With HSE06, we obtain for amorphous InGaZnO$_{4}$ with one O atom replaced by N (averaged over 4 sites where the replaced O was coordinated by 2 Ga and 1 Zn) (remark: a learned potential made the glass; not checked against measurements, and a related check on crystals missed) a reaction energy of filling the O vacancy (negative if favourable) (from ½N2, charge 0 when empty and -1 when filled, Fermi level at the conduction band minimum) of 0.34 eV and a reaction energy of filling the O vacancy (negative if favourable) (from ½N2, charge +2 when empty and -1 when filled, Fermi level at the conduction band minimum) of 0.54 eV.